First-principles data

We ran r²SCAN+rVV10 on a surface Si atom (bonded to 3 Si, and to Co of the adsorbate; 0.2 Å below the adsorbate-free surface's top heavy atom; one of 2 alike) beside the adsorbed product of the step Si-H* + CoCp2 → Si-Co(C5H5)* + CpH on H/Si(100)-(2×1) (1 ML, one H per dimer atom) (surface coverage 0.85 nm⁻²) (remark: the product may have lower forms) and found that its smallest bonded Si–Si distance is 2.29 Å, its upper end of the Si–Si bond-length range is 2.38 Å and its surface–adsorbate Si–Co bond length is 2.31 Å.